Compound	System	Theory	Remark	Result
bare Cu(111) surface	reaction Ru(tmm)(CO)3 → Ru(tmm)(CO)2* + CO* (Ru(tmm)(CO)3 = tricarbonyl(trimethylenemethane)ruthenium) at a full inhibitor layer of ethanol (bound by EtOH → C2H5O* + ½ H2; 4.7 per nm²), in-plane cell area 1.48 nm²	r2SCAN+rVV10	the inhibitors move aside, over an unknown barrier	reacting Ru-C distance at the transition state 2.45 Å; reacting C-Cu distance at the transition state 1.86 Å
bare Ru(0001) surface	reaction Ru(dmbd)(CO)3 → Ru(dmbd)(CO)2* + CO* (Ru(dmbd)(CO)3 = tricarbonyl(2,3-dimethylbutadiene)ruthenium) at a full inhibitor layer of pyridine (bound by pyridine → pyridine*; 2.5 per nm²), in-plane cell area 1.57 nm²	r2SCAN+rVV10	other bonds change too; the inhibitors move aside, over an unknown barrier	reacting Ru-C distance at the transition state (shorter of two) 2.27 Å; reacting Ru-C distance at the transition state (longer of two) 2.30 Å; reacting Ru-Ru distance at the transition state 2.53 Å